According to PBEsol ΔSCF on r2SCAN+rVV10 geometries, a Ru atom (bonded to H and 6 C, and to 4 Cu of the surface) of intact adsorbed Ru(EtCp)2 on clean Cu(100) surface (surface coverage 0.99 nm⁻²) (remark: not checked against measurements; partly dissociated, with a bond stretched by over 18%; less sure for a transition metal in a compound) has a core-level Ru 3d5/2 binding-energy shift (relative to Ru bonded to 10 C in gaseous Ru(EtCp)2, after adding the adsorbate-free surface's work function) of -1.14 eV.
At the r2SCAN ΔSCF on r2SCAN+rVV10 geometries level, a surface Ru atom (bonded to 6 Al and 4 Ru, and to 2 C and Co of the adsorbate; 0.2 Å above the adsorbate-free surface's top heavy atom; one of 2 alike) beside intact adsorbed CoCp2 on clean RuAl(110) (surface coverage 1.00 nm⁻²) (remark: its lab check passed, but had no case like this; partly dissociated, with a bond stretched by over 18%; may be in another magnetic state; at best metastable, as a reacted form is lower) shows a Ru 3d5/2 binding energy shift relative to the substrate peak of 0.37 eV, an initial-state Ru 3d5/2 chemical shift referenced to the substrate signal of 0.49 eV and a Ru 3d5/2 XPS shift due to final-state effects, measured from the substrate's own peak of -0.12 eV.